ordered SnS₁.₅Se₀.₅ [Cm, monoclinic] / DFT-LDA / calculated smallest direct gap 1.038 eV
ordered CdSn₀.₅Ge₀.₅O₃ [R3, rhombohedral] / HSE06@PBE / calculated smallest direct gap 2.078 eV